According to r²SCAN, the (301) Pd2AgHg surface (I4/mmm, tetragonal) has a surface energy of 1.2 J/m2. According to r2SCAN+rVV10, the (0001) Bi2GaAsTe6 surface (P3m1, trigonal) has a surface energy of 0.2 J/m2. At the r²SCAN level, the (010) surface of WPt2 (Immm) shows a surface energy of 2.5 J/m2. At the r²SCAN level, the (111) Mg3Nb2O8 surface (C2/m, monoclinic) shows a surface energy of 1.0 J/m2. According to r2SCAN+rVV10, the (13-41) cesium iodate surface (R3m, rhombohedral) has a surface energy of 0.4 J/m2. At the r²SCAN level, the (104) YMoN2 surface (Pnma, orthorhombic) shows a surface energy of 2.0 J/m2. According to r²SCAN, the (10-17) ScZrGeTe surface (R3m, rhombohedral) has a surface energy of 0.9 J/m2. At the r²SCAN level, the (102) CuZnS2 surface (I-42d, tetragonal) shows a surface energy of 0.5 J/m2. According to r²SCAN, the (02-21) Zn4Zr3TiN8 surface (P3m1, trigonal) (remark: may be polar) has a surface energy of 1.4 J/m2. At the r2SCAN+rVV10 level, the (010) GaSBr surface (Pmn21, orthorhombic) shows a surface energy of 0.1 J/m2. At the r²SCAN level, the (311) K2RuSnH6 surface (Fm-3m, cubic) (remark: perhaps lowered by a distortion) shows a surface energy of 0.1 J/m2. According to r²SCAN, the (101) Cs6TlGaSb4 surface (P21/m, monoclinic) has a surface energy of 0.1 J/m2.